Compound & Space group & System & Theory & Remark & Result & observed \\
\hline
ordered Sn₀.₂₅Ge₀.₃₇₅Si₀.₃₇₅ & P3m1 & under 2 GPa pressure & PBEsol & without LO-TO splitting & maximum zone-center phonon frequency (no LO-TO splitting) 417 cm^-1 & - \\
SrVPb₂ & I4/mmm & - & PET-OMat-S (machine-learned potential) & - & lowest Γ-point phonon frequency excluding acoustic modes (imaginary reported as negative) -33.05 cm^-1 & - \\
rocksalt silver monochloride & Fm-3m & - & r2SCAN & - & a 5.542 Å; crystallographic density Dx 5.593 g/cm3; mean distance to the closest neighbouring atom 2.771 Å & a = 5.549 Å (chlorargyrite, rock salt, 299 K, X-ray diffraction), density = 5.56 g/cm³ (cerargyrite, given as specific gravity) \\
NaCuO & I4/mmm & under biaxial strain of -3.6% in the (001) plane & SevenNet-0 (machine-learned potential) & - & ΔE vs. the undeformed cell 15.71 meV/atom; average of the two in-plane principal stresses (tension taken as positive) -4.833 GPa & - \\